Simulation summary

According to r2SCAN+rVV10, a free-standing (001) film of 4 cation layers cut from antipolar orthorhombic (Pbca) Hf0.5Zr0.5O2 (indexed on a 10.0 × 5.2 × 5.1 Å cell, Hf and Zr in alternate planes, bare) (remark: not checked against measurements) has a cation layer 1–2 spacing (surface layer = 1, avg. of both sides) of 2.481 Å and a cation layer 2–3 spacing (surface layer = 1, avg. of both sides) of 2.538 Å. According to r2SCAN+rVV10, a free-standing (-101) film of 8 cation layers cut from monoclinic (P21/c) ZrO2 (with 1 × (O replaced by 2 F) on each face per 35 Å² cell) (remark: not checked against measurements) has a cation layer 1–2 spacing (surface layer = 1, avg. of both sides) of 1.857 Å, a cation layer 2–3 spacing (surface layer = 1, avg. of both sides) of 2.064 Å, a cation layer 3–4 spacing (surface layer = 1, avg. of both sides) of 1.996 Å and a cation layer 4–5 spacing (surface layer = 1, avg. of both sides) of 1.988 Å. At the r2SCAN+rVV10 level, a free-standing (001) film of 6 cation layers cut from β (C2/m) Ga2O3 (indexed on a 12.2 × 3.0 × 5.8 Å cell, 2×1 cell, with 2 NH3 taken up on each face per 37 Å² cell) (remark: not checked against measurements; sensitive to the arrangement of H) shows an interlayer spacing between cation layers 1 and 2 (numbered from the surface with the higher vacuum level) of 2.715 Å, an interlayer spacing between cation layers 2 and 3 (numbered from the surface with the higher vacuum level) of 2.930 Å, an interlayer spacing between cation layers 3 and 4 (numbered from the surface with the higher vacuum level) of 2.713 Å, an interlayer spacing between cation layers 4 and 5 (numbered from the surface with the higher vacuum level) of 2.930 Å and an interlayer spacing between cation layers 5 and 6 (numbered from the surface with the higher vacuum level) of 2.714 Å. According to r2SCAN+rVV10, an isolated slab with 12 metal-atom layers built from bulk ferroelectric Pca21 HfO2 in the (001) orientation (polar axis c, with 1 × (F⁻ added on the positive face and O replaced by F on the negative face) per 26 Å² cell) (remark: not checked against measurements) has a vertical distance from cation layer 1 to cation layer 2, counted from the surface with positive bound charge of 2.381 Å, a vertical distance from cation layer 2 to cation layer 3, counted from the surface with positive bound charge of 2.500 Å, a vertical distance from cation layer 3 to cation layer 4, counted from the surface with positive bound charge of 2.506 Å, a vertical distance from cation layer 4 to cation layer 5, counted from the surface with positive bound charge of 2.514 Å, a vertical distance from cation layer 5 to cation layer 6, counted from the surface with positive bound charge of 2.515 Å and a vertical distance from cation layer 6 to cation layer 7, counted from the surface with positive bound charge of 2.516 Å. At the r2SCAN+rVV10 level, anatase TiO2 (101) (bulk I41/amd, free-standing slab, 4 cation layers) (2×1 cell, with 4 HF taken up on each face per 39 Å² cell) (remark: not checked against measurements; some molecules are loosely bound and turn easily; sensitive to the arrangement of H) shows an interlayer spacing between cation layers 1 and 2 (numbered from the surface with the higher vacuum level) of 3.519 Å, an interlayer spacing between cation layers 2 and 3 (numbered from the surface with the higher vacuum level) of 3.517 Å and an interlayer spacing between cation layers 3 and 4 (numbered from the surface with the higher vacuum level) of 3.520 Å.